Compound & Symmetry & System & Functional & Result \\
\hline
CaSi2 & - & (11-20) film, about 10 Å thick & PBEsol & density of states within about 0.2 eV of the Fermi level 0.273 states/eV per atom \\
VSe2 & P-3m1 & - & PBEsol & density of states within about 0.2 eV of the Fermi level 0.712 states/eV per atom; mean Fermi velocity 3.242 10⁵ m/s; spin polarisation near the Fermi level 0.97 %; largest spin moment on one atom 0.368 μB \\
NiPtRu2 & P4mm & (110) facet, 5.7 Å slab & r2SCAN & density of states within about 0.2 eV of the Fermi level 1.181 states/eV per atom \\
ordered W0.6Mo0.4 & Fmmm & - & optB88-vdW & density of states within about 0.2 eV of the Fermi level 0.554 states/eV per atom \\